Simulation summary

| Crystal | Symmetry | System | Method | Remark | Result |
|---|---|---|---|---|---|
| polar Pca2₁ Hf0.25Zr0.75O2 containing Ca on 3.12% of cation sites together with compensating O-site vacancies on 1.56% of O sites | - | fully relaxed (zero stress), one Zr24Hf7CaO63 SQS realization, single ferroelectric domain, Voigt axes 1 ∥ long lattice vector and 3 ∥ P counted from fluorite | HSE06 | not checked against measurements | C44 86 GPa; C55 76 GPa; C66 113 GPa |
| gas-phase TaCl5···Al(C2H5)3 adduct formed prior to ligand exchange to Ta(C2H5)Cl4 and Al(C2H5)2Cl | - | spin singlet | ωB97M-V//ωB97X-D3(BJ) | not checked against measurements | H_rel (298 K, separated reactants as zero) -38.9 kJ mol⁻¹ |
| tetragonal P42/nmc phase of HfO2 with 12.5% Ce on cation sites, the dopants filling neighbouring cation planes one after another, planes normal to the polar phase's b axis | - | relaxed lattice, Hf28Ce4O64 simulation cell | PBEsol | the same calculation in r2SCAN+rVV10 missed its lab check; functionals disagree widely | mean static dielectric constant at fixed strain 77.9; lowest principal static κ at fixed strain 21.4; intermediate principal value of the clamped static dielectric tensor 92.4; largest eigenvalue of the static dielectric tensor at fixed strain 119.8 |
| dissociative electron attachment to gas-phase ZrClBr2 yielding ZrClBr⁻ + Br | - | - | r2SCAN-D4//ωB97X-D3(BJ) | not checked against measurements; a ground state's spin is unsure | 0 K thermochemical threshold energy 3.26 eV |
| amorphous In-Ga-Zn oxide (In:Ga:Zn = 2:1:2) | - | 91 O atoms, defect-free, quenched sample 1 | LAK on r2SCAN geometries | such values missed their lab check; a learned potential made the glass | mean absolute C_Q(¹⁷O) (all sites) 2.94 MHz; mean absolute ¹⁷O quadrupolar coupling constant C_Q over the 37 sites coordinated by 3 metal atoms 4.09 MHz; mean absolute ¹⁷O quadrupolar coupling constant C_Q over the 54 sites coordinated by 4 metal atoms 2.16 MHz |
| InGaZnO4 in the amorphous phase | - | O atom (bonded to 2 Ga and 1 Zn at 1.82 to 1.92 Å), quenched, defect-free, sample ID 8 | HSE06 on r2SCAN geometries | such values missed their lab check; a learned potential made the glass | ¹⁷O quadrupole coupling constant (C_Q) 5.06 MHz |
| beta-trisilicon tetranitride | P6_3/m | P_N defect, on N bonded to 3 Si at 1.74 Å on average, magnetization 1 μB per cell at charge -1 and 0 μB per cell at charge -2, not the lowest-energy form at charge -2 | r²SCAN | one charge is never the lowest (negative U); such values missed their lab check | 0 K emission peak width (FWHM) for capture of a VBM hole by the -2 charge state 0.75 eV |
| aqueous hydrolysis of Si(OH)F2-OH at the Si–O linkage | - | microsolvated by 3 additional waters, in pure water, associative channel | ωB97M-V/SMD//B3LYP-D4 | this method missed its lab check; the change with temperature is unreliable; a lower path may exist | Gibbs free energy of activation ΔG‡ at 80 °C for the greatest climb from the reactants or any previously reached minimum 77.9 kJ mol⁻¹; log10(k_Eyring/s⁻¹) per bond at 80 °C in pure water 1.3; Gibbs free energy of activation ΔG‡ at 160 °C for the greatest climb from the reactants or any previously reached minimum 91.5 kJ mol⁻¹; log10(k_Eyring/s⁻¹) per bond at 160 °C in pure water 1.9 |
| gas-phase reaction SnF3 → SnF2 + F | - | - | a collision-limit estimate on PBE0-D3(BJ) | not checked against measurements | log₁₀ of the upper-bound high-pressure-limit rate coefficient in s⁻¹ at 200 °C -11.5; log₁₀ of the upper-bound high-pressure-limit rate coefficient in s⁻¹ at 300 °C -6.6; log₁₀ of the upper-bound high-pressure-limit rate coefficient in s⁻¹ at 400 °C -3.2 |
| amorphous Al2O3 with a surface F coverage of 7.2 nm⁻² | - | etch step HBr(g) → Br (on 1 Al) + H (on 1 O) (HBr splitting its H-Br bond, starting over Al and O), 1.11 nm² slab model | r2SCAN+rVV10 | a surface atom is also pulled from its site; one patch of a glass that a learned potential made; the surface is metastable, as it has a lower form; charges from the smooth valence density | total Bader charge Q of the gas-derived atoms in the adsorbed-product structure -0.09 e |
| CH3Cl* → CH3* + Cl* on Al/Ni-terminated NiAl(110) | - | - | rev-vdW-DF2 | not checked against measurements | reaction energy with each species adsorbed separately -0.80 eV |
| atomic I adsorbed on Al-terminated θ-CuAl2(001) | - | - | r2SCAN+rVV10//rev-vdW-DF2 | the same calculation in rev-vdW-DF2 missed its lab check | adsorption energy E_ads (negative = bound) -2.98 eV; formation energy relative to HI(g) and H2(g) -1.89 eV |
| reaction [Ca(H2O)9]²⁺ + C3H2O4²⁻ ⇌ [Ca(C3H2O4)(H2O)7] + 2 H2O in aqueous solution | - | ligand, in any protonation state: malonate | ωB97M-V/C-PCM//B3LYP-D4 with no outer waters | the same calculation in ωB97M-V/SMD missed its lab check | log₁₀ K_bind (25 °C) 14.7 |
| Ga2O3 in the amorphous phase | - | O atom (neighbours Ga at 1.76 Å (which has 4 O), Ga at 1.84 Å (4 O), Ga at 2.31 Å (5 O); 2.77 Å from the defect) at an O vacancy (charge +2; the missing O was bonded to 3 Ga; nearest metals Ga at 2.1 Å, Ga at 2.4 Å, Ga at 3.0 Å, Ga at 3.2 Å and Ga at 3.5 Å), spectrum broadened by 1 eV, photon energies calibrated using the experimental ZnO peak | r2SCAN with half a core hole | not checked against measurements; a learned potential made the glass; the structure isn't a minimum in HSE06; includes a lasting rearrangement of the glass | O K-edge σ_abs at peak 1 of 2 1.19 Mb; O K-edge XAS intensity at the top of peak 2 of 2 (as a cross section) 0.79 Mb |
| zinc-blende InAs | F-43m | S on As's site, charge +1 | r²SCAN | - | S–In distance to the 4 nearest In neighbors 2.69 Å |
| hydroxylated m-HfO2(-111) with terminal and bridging OH coverages of 2.3 and 2.3 nm⁻² | - | Cl atom (bonded to Si, and to Hf of the surface; Cl-Si 2.26 Å, Cl-surface Hf 2.70 Å) of intact adsorbed SiCl4, coverage 0.76 × 10¹⁴ cm⁻² | HSE06 ΔSCF on r2SCAN+rVV10 geometries | its lab check passed, but had no case like this; at best metastable, as a reacted form is lower | Cl 2p3/2 XPS binding energy referred to the vacuum level of the surface before adsorption and calibrated to a single measured peak 204.16 eV |
| Si–Si bond scission by OH⁻ in water for the silicon model cluster SiH2(OH)–SiH2F | - | associative pathway, 3 additional explicit waters, etchant concentration 1 mol/L | B3LYP-D4/C-PCM | this method missed its lab check | Gibbs free energy rise ΔG (25 °C, between the two barrier-defining points of ωB97M-V) 57.5 kJ mol⁻¹ |
| amorphous In-Ga-Zn oxide (In:Ga:Zn = 4:2:3) | - | Zn atom (bonded to 4 O; 3.40 Å from the defect) at an O vacancy holding one H (charge +1; as H on metal; the missing O was bonded to 2 In and 2 Zn; nearest metals Zn at 1.8 Å, Zn at 1.9 Å, In at 2.0 Å, In at 2.6 Å and In at 3.7 Å) | LAK on r2SCAN geometries | such values missed their lab check; a learned potential made the glass | C_Q (e²qQ/h) of ⁶⁷Zn -16.6 MHz |
| SiI3N(C(CH3)(NCH3))(CH3)* → SiI2N(C(CH3)(NCH3))(CH3)* + I* on the Si-terminated IrSi(011) surface (b < a < c) | - | - | rev-vdW-DF2 | not checked against measurements; a lower, chelated state may have been missed | reaction energy with each species adsorbed separately -2.36 eV |
| interstitial N2 in a-InGaZnO with In:Ga:Zn = 3:2:1 | - | mean for sites next to voids, Fermi energy at the conduction band edge, with respect to gaseous N2 | HSE06 | a learned potential made the glass; not checked against measurements; without dispersion | formation energy in charge state 0 1.55 eV |
| two-atom system of uncharged Ga and Rb in free space | - | ΔE = E_pair − ΣE_atom, lowest electronic state identified | scalar-relativistic Hartree-Fock | not checked against measurements | interatomic potential energy U(r) at r = 0.6 Å 1049.9 eV; interatomic potential energy U(r) at r = 0.7 Å 581.4 eV; interatomic potential energy U(r) at r = 0.8 Å 339.3 eV; interatomic potential energy U(r) at r = 0.9 Å 210.8 eV; interatomic potential energy U(r) at r = 1 Å 137.7 eV; interatomic potential energy U(r) at r = 1.1 Å 92.92 eV |
| t-ZrO2 (space group P42/nmc) co-doped with 12.5% Al and 6.25% Ti on cation sites plus 3.12% compensating V_O per O site | - | zero external stress, random alloy modelled by one Zr26Al4Ti2O62 SQS | r2SCAN+rVV10 | the tetragonal cell is distorted, and is tetragonal only on average | average Born effective charge of Al 3.19 e; average Born effective charge of Zr 5.28 e; average Born effective charge of Ti 4.93 e; average Born effective charge of O -2.58 e |
| gas-phase dissociative electron attachment e⁻ + Hf(NMe2)2(OH)2 → Hf(NMe2)(OH)2 + NMe2⁻ | - | - | PBE0-D3(BJ)//ωB97X-D3(BJ) | not checked against measurements | 0 K thermochemical threshold energy 3.40 eV |
| a regular Hf-O bond near the interface of amorphous HfO2 on monolayer MoS2 | - | 2.1 Å into the amorphous HfO2 from interface 1, total charge 0, reaction: Hf-O + H2 → Hf-H + H-O | HISS + transition-state theory with a kT/h prefactor | one path at one site in one model; not checked against measurements | log10 kf (kf in s⁻¹, ZPE-corrected) at 125 °C 4.4; log10 kf (kf in s⁻¹, ZPE-corrected) at 400 °C 8.1; log10 k_−1 (k_−1 in s⁻¹, reverse step, ZPE-corrected) at 125 °C 10.1; log10 k_−1 (k_−1 in s⁻¹, reverse step, ZPE-corrected) at 400 °C 11.5 |